reaction Al(acac)(CH3)* → Al(CH3)* + acac* on Mo(321), acac: acetylacetonate by harmonic transition-state theory on optB88-vdW//rev-vdW-DF2 (remark: the same calculation in rev-vdW-DF2 missed its lab check on barriers) → log10 of the forward rate constant in s⁻¹ (200 °C) 0.7, log10 of the forward rate constant in s⁻¹ (300 °C) 2.9, log10 of the forward rate constant in s⁻¹ (400 °C) 4.4, log10 of the backward rate constant in s⁻¹ (300 °C, per site at unit coverages) 2.0
amorphous indium gallium zinc oxide with an atomic ratio of In:Ga:Zn = 1:4:1, O atom (neighbours Ga at 1.97 Å (which has 6 O), Ga at 2.00 Å (5 O), In at 2.11 Å (6 O), In at 2.30 Å (5 O); 3.09 Å from the defect) at an O vacancy (charge +1; the missing O was bonded to 1 In, 2 Ga and 1 Zn; nearest metals In at 2.1 Å, Ga at 2.4 Å, Zn at 2.6 Å, Ga at 2.8 Å and Zn at 3.2 Å) by r2SCAN (remark: a learned potential made the glass; this form is never the stable one in HSE06) → net s spin on the atom (in its PAW sphere) 0.005 electrons, net p spin on the atom (in its PAW sphere) 0.036 electrons
aqueous [In(C7H6N2)(H2O)5]³⁺, octahedral, singlet, ligand bound by 1 ring N, protonated at ring N; ligand, in any protonation state: benzimidazole by ωB97M-V/SMD//B3LYP-D4 with no outer waters → intrinsic atomic orbital charge on In 1.69 e, intrinsic atomic orbital charge on the benzimidazole ligand 0.34 e, mean intrinsic atomic orbital charge per water ligand 0.19 e, intrinsic atomic orbital charge on the most positive H 0.447 e
m-hafnium oxide, H in an interstitial position neighboring F in an interstitial position, charge -1, spin 1/2, about C1 symmetry, nucleus: Hf with 7 O at 2.04 to 2.25 Å, 5.67 Å from the atom with the most spin by HSE06 (remark: hardly checked against measurements for such a metal; this charge is never the stable one; the orbital term is left out, and may be large; the isotropic part lacks core polarization) → isotropic ¹⁷⁷Hf hyperfine coupling a 15.3 MHz, axial ¹⁷⁷Hf hyperfine coupling b (A∥ = a + 2b) -0.34 MHz
wurtzite cadmium sulfide, O on the S site, atoms exchanged with reservoirs of the pure elements by r2SCAN+rVV10 with HSE06 band edges (remark: not checked against measurements) → formation energy with Fermi level in mid gap -0.45 eV, most stable charge with Fermi level in mid gap 0.00 e
4H-silicon carbide, C self-interstitial neighboring Ti on the Si site, 4H polytype, charge -2, Cs symmetry, local vibrational mode: the 2nd highest of 2, mainly a stretch of Si-C by r2SCAN → isotope shift of the harmonic wavenumber (¹³C in place of ¹²C at the defect's C) -16.7 cm-1, isotope shift of the harmonic wavenumber (¹³C in place of ¹²C at a C 1.46 Å from the defect's C) -16.3 cm-1
amorphous InGaZnO4 (cooled at 270 K/ps), O atom (bonded to 2 In and 1 Zn; 3.36 Å from the defect) at an O vacancy (charge +2; the missing O was bonded to 2 In and 1 Ga; nearest metals Ga at 2.1 Å, In at 2.4 Å, In at 2.8 Å, Ga at 3.5 Å and In at 3.8 Å) by LAK on r2SCAN geometries (remark: such values missed their lab check; a learned potential made the glass; includes a lasting rearrangement of the glass) → quadrupole coupling C_Q of ¹⁷O 5.29 MHz
clean (0001) surface of ruthenium, reaction Hf(NEtMe)4 → Hf(NEtMe)3* + NEtMe* (Hf(NEtMe)4 = tetrakis(ethylmethylamido)hafnium) at a full inhibitor layer of acetic acid (bound by AcOH → C2H3O2* + ½ H2; 7.6 per nm²), less one molecule per cell,, supercell area of 1.57 nm² by rev-vdW-DF2//r2SCAN+rVV10 (remark: not checked against measurements; from a constrained structure, not a true saddle) → transition-state energy (relative to the separated reactants) 3.48 eV, activation barrier (from the adsorbed state) 4.08 eV, shift of the transition-state energy by the inhibitor (inhibited less uninhibited surface, each at its best site) 5.80 eV
F2 adsorbed on bare Ir(111), coverage 0.98 per nm², reacted: split into 2 × F (on Ir), 1 F-F bond opened by rev-vdW-DF2 (remark: the same calculation in r2SCAN+rVV10 missed its lab check) → reactive adsorption energy from the gas (negative if exothermic) -4.84 eV
SiO2(101) (α-cristobalite, 4.9 single silanols/nm²), band of the O-H stretch of weakly hydrogen-bonded OH bonded to Si (one mode per cell) at the reacting site before the step O-H* + InMe3 → O-InMe2* + CH4, simulation cell of 1.6 nm² by r2SCAN+rVV10 (remark: such values missed their lab check in r2SCAN+rVV10; rough for a hydrogen-bonded group) → anharmonic wavenumber (Morse estimate) 3500 cm-1
Sn–O bond cleavage in Sn(OH)3-OSn(OH)3 (a cluster model of SnO2) by F⁻ in aqueous solution, explicit solvation by 6 further H2O, 1 mol dm⁻³ etchant, mechanism in which the metal first coordinates the new ligand by r2SCAN-D4/SMD//B3LYP-D4 (remark: this method missed its lab check; rough, as its top isn't a saddle; a lower path may exist; the metal has fewer neighbors than in many solids, so may react far more easily than its film; the metal may hold too few waters; ωB97M-V's barriers on metals are below measured ones; forms with a further bridge, which can be much lower, were left out) → Gibbs energy barrier at 25 °C (largest rise from the reactants or any minimum reached first) 85.1 kJ/mol, log10 of the Eyring rate per bond in s⁻¹ (25 °C, 1 mol/L of etchant) -2.1
indium phosphide, Sr on the In site by HSE06 (remark: a charge may not be stable; not checked against measurements) → emission width at 300 K (electron capture at charge 0) 0.33 eV